B$_6$N$_3$Sb$_2$P (space group P31m) / PBE+rVV10L / density of states within about 0.4 eV of the Fermi level: 0.154 states/eV per atom
PtIrHf$_2$Si$_2$ (space group Pmc2$_1$), neutral interstitial Si, 24-atom supercell / vdW-DF-cx / density of states within about 0.4 eV of the Fermi level: 0.334 states/eV per atom
TaW (space group Cmmm) / PBE / density of states within about 0.4 eV of the Fermi level: 0.724 states/eV per atom
NiAl7 (space group C2/m) / LDA / density of states within about 0.4 eV of the Fermi level: 0.365 states/eV per atom
ordered TiSi$_{0.5}$Ge$_{0.5}$ (space group C2/m), substitutional As on the Si site, 20% As-doped / optB86b-vdW / density of states within about 0.4 eV of the Fermi level: 0.610 states/eV per atom
NiIr$_2$RuSi$_8$ (space group Pmmm) / PBEsol / density of states within about 0.4 eV of the Fermi level: 0.347 states/eV per atom / highest zone-centre vibration of the computed cell: 389.8 cm⁻¹
TaMoSe2Te2 (space group P3m1), Br substituting for Te (next to 3 Ta), 1 in 8 / rev-vdW-DF2 / density of states within about 0.4 eV of the Fermi level: 0.295 states/eV per atom
ZnCdNi4O8 (space group I-4m2) / PBE / density of states within about 0.4 eV of the Fermi level: 0.489 states/eV per atom / spin polarisation near the Fermi level: 82.82 % / largest spin moment on one atom: 0.772 μB